First-principles data

Compound	Symmetry	System	Functional	Remark	Result
BaAgGaSn2	I-4m2, no. 119	-	DFT (PBEsol)	-	atomic volume 26.3 Å3/atom
RhPTe	P2_13, no. 198	-	DFT (PBEsol)	-	atomic volume 18.1 Å3/atom
Ga4NP2Bi	Pmm2, no. 25	-	HSE06 hybrid DFT	-	mean density of states in a window of roughly ±0.2 eV centred on E_F 0.154 states/eV per atom
TiRh2Al3	P4/mmm, no. 123	+1.5% biaxial strain parallel to (001)	r2SCAN meta-GGA	-	mean density of states in a window of roughly ±0.2 eV centred on E_F 0.371 states/eV per atom; energy difference ΔE with respect to the unstrained lattice 4.818 meV/atom; ⟨σ_∥⟩ (tension positive) 3.561 GPa
TiMo2Ru	Immm	on the lattice of TiV2Ru	r2SCAN meta-GGA	-	⟨d_NN⟩ 2.562 Å; mean Mo-site bond distance (CN = 14) 2.800 Å
K4TeSe	P4/mmm, no. 123	-	PBEsol+D3(BJ)-ATM	-	ΔE_f -1.06 eV atom⁻¹
BiCuO2	P6_3/mmc, no. 194	-	DFT (PBEsol)	doubtful	static k value 63.6
V2CN	Amm2	-	PET-OMat-S (machine-learned potential)	without LO-TO splitting	highest phonon wavenumber at q = 0 (without LO–TO splitting) 727 cm^-1